Computed values

Crystal & System & Theory & Remark & E^f (q = 0) [eV] \\
\hline
O vacancy near the SiO$_2$/4H-SiC(1$\bar{1}$00) interface & 1.3 Å into the amorphous SiO2 from interface 1, at a site bonded to 2 Si, Fermi level at the VBM of 4H-SiC, against O2 molecules & r2SCAN & one site in one model; not checked against measurements & 5.11 \\